## Be2Zn5S4Se3 [R3m], Sb substituting for Se (site 1 of 3), 1 in 9
PBEsol results
calculated widest gap near the Fermi level: 1.002 eV
calculated gap between filled and empty levels: 0.000 eV